According to r2SCAN meta-GGA, tetragonal Nb3Ni8Pd (I4/mmm) has a modulus of rigidity (G) of 93 GPa and a Young's modulus (Y) of 246 GPa.

According to r2SCAN meta-GGA, hexagonal Cu5Al (P-62m) has a modulus of rigidity (G) of 56 GPa and a Young's modulus (Y) of 151 GPa.

According to r2SCAN+U, triclinic Zr11VO24 (P1) has a modulus of rigidity (G) of 87 GPa and a Young's modulus (Y) of 229 GPa.

According to r2SCAN meta-GGA, cubic Sr6Pb2O (Fm-3m) has a modulus of rigidity (G) of 28 GPa and a Young's modulus (Y) of 65 GPa.

According to r2SCAN meta-GGA, orthorhombic NaFePt2 (Pnma) has a modulus of rigidity (G) of 33 GPa and a Young's modulus (Y) of 89 GPa.

At the r2SCAN+rVV10 level, cubic Be4SeS3 (P-43m) shows a modulus of rigidity (G) of 67 GPa and a Young's modulus (Y) of 162 GPa.

According to r2SCAN meta-GGA, orthorhombic ZrGe2 (Cmcm) has a modulus of rigidity (G) of 80 GPa and a Young's modulus (Y) of 194 GPa.

According to r2SCAN+rVV10, 2H-BaMnO3 (P63/mmc) has a modulus of rigidity (G) of 33 GPa and a Young's modulus (Y) of 89 GPa.